Simulation summary

PBE predicts that beta-silicon nitride (+1.6% uniaxial deformation along [0001], cell otherwise fixed) has a m_h* (harmonic average over directions) of 1.012 m0, an energy relative to the unstrained structure of 4.261 meV/atom and a uniaxial stress (tension positive) of 8.022 GPa.

PBEsol predicts that Ga2Al2P3As (Pm, #6) (under uniaxial strain of +2.4% in the [100] direction) has a m_h* (harmonic average over directions) of 0.218 m0, an energy relative to the unstrained structure of 4.518 meV/atom and a uniaxial stress (tension positive) of 2.960 GPa.

PBE gives cubic perovskite rubidium cadmium fluoride (applied [001]–[110] shear of +1.5%) (remark: doubtful) a m_h* (harmonic average over directions) of 1.006 m0.

PBEsol predicts that a 2D sheet of ordered InSe0.5S0.5 (remark: doubtful) has a m_h* (harmonic average over directions) of 4.008 m0.

PBE+D3 predicts that zinc-blende gallium phosphide (F-43m, #216) (under uniaxial strain of +2% in the [110] direction) has a m_h* (harmonic average over directions) of 0.208 m0, an energy relative to the unstrained structure of 3.223 meV/atom and a uniaxial stress (tension positive) of 2.550 GPa. Experiment gives unstrained GaP (F-43m) a hole mass of 0.6 m_e (weighted average).

PBEsol gives Ca2ZnO3 (Immm, #71) (remark: doubtful) a m_h* (harmonic average over directions) of 1.080 m0.

PBEsol gives KScTi2O6 (Pmm2, #25) a m_h* (harmonic average over directions) of 2.210 m0.

mBJ predicts that YScAlN3 (Imm2, #44) (+2.4% biaxial strain parallel to (001)) has a m_h* (harmonic average over directions) of 0.490 m0.

rev-vdW-DF2+U predicts that MnZrO3 (R-3) (remark: doubtful) has a m_h* (harmonic average over directions) of 3.372 m0.

PBEsol predicts that KSrCO3F (P-6m2, #187) ((0001)-plane biaxial strain: +2%, cell clamped out of plane) (remark: doubtful) has a m_h* (harmonic average over directions) of 1.855 m0.

PBE predicts that ZrCl4 (zirconium tetrachloride) (P2/c, #13) (remark: doubtful) has a m_h* (harmonic average over directions) of 1.797 m0.

PBEsol gives ScCu3S3 (R-3, #148) a m_h* (harmonic average over directions) of 0.393 m0.